Task: estimate the r2SCAN+rVV10 result for the etch step Cl2(g) → Cl (held as an anion, near the surface but with no covalent bond to it) + Cl (on a further Si and a further Si), with the surface's Si-Si parted (the first reaction of Cl2 near the Ge-Si back bond of (*Si)2(*SiCl)GeCl; Ge in place of the reacting Si atom) on Si(100)-(2×1), with one Cl on each dimer atom (1.18 nm² cell).
Answer: Cl–Cl distance at the saddle point, bond broken by the reaction 2.17 Å and minimum possible magnitude of the TS imaginary frequency 128 cm⁻¹